Simulation summary

compound & space group & system & theory & remark & result \\
\hline
MAX-phase Mo2GaC & - & with +1.2% equibiaxial strain parallel to (0001) in the ordered crystal's frame & r2SCAN & - & DOS within ~0.4 eV of E_F 0.554 states/eV per atom \\
AgAl & R-3m & (11-20) surface, 10.2 Å film & PBEsol & - & work function φ 4.3 eV \\
Ti3NbCN3 & R3m, No. 160 & Bi_Ti defect (site 1 of 3), substitution level 1/12 & PBEsol & - & ΔE_sub 8.9 eV \\
ordered PtSe1.5S0.5 & - & isolated sheet & PBE & doubtful & E_vac − E_CBM 4.5 eV \\
HfZrSi2O8 & I-4m2, No. 119 & B_Si defect (site 2 of 2), substitution level 1/8 & PBEsol & doubtful & ΔE_sub 3.8 eV \\
C & - & N substituting for C in a sheet, 5.56% N & PBE & - & vertical distance between the top and bottom atoms 0.000 angstrom; mean dopant-site bond length (CN = 3) 1.416 angstrom; per-atom area change ΔA/A_0 -0.676 % \\
Al4HfZrC5 & R3m & neutral Al vacancy (site 1 of 4), 33-atom cell & PBEsol & - & avg. 1NN radial relaxation around the defect (+ outward, − inward) 0.130 angstrom; maximum change in position of a host atom 0.135 angstrom \\
Ga2AlP2Sb & - & (11-20) film, about 8 Å thick (on the ordered crystal's own axes), with As for the outermost Sb & TPSS & - & E_vac − E_CBM 4.1 eV \\
CdHgZn2Se4 & Pm & - & r²SCAN+rVV10 & doubtful: it includes the strain energy of another functional's geometry & mixing energy relative to CdZnSe2 and HgZnSe2 in the R3m structure 0.146 meV/atom \\
6R-lead iodide & R-3m, No. 166 & isolated sheet, 1 ML & PET-OMAD-S+D3(BJ) (machine-learned potential) & - & cleavage energy E_cl 0.3 J/m^2 \\
β-manganese dioxide & P42/mnm, No. 136 & neutral v_Mn defect, 24-atom simulation cell & LDA & - & DOS within ~0.4 eV of E_F 0.482 states/eV per atom; spin polarization ratio near the Fermi energy -15.78 %; total spin magnetic moment of the cell 3.509 Bohr magnetons; max. atomic spin moment m_s 2.422 Bohr magnetons \\
ZrTiSi2O8 & P1, No. 1 & - & HSEsol & - & theoretical band gap 5.7 eV \\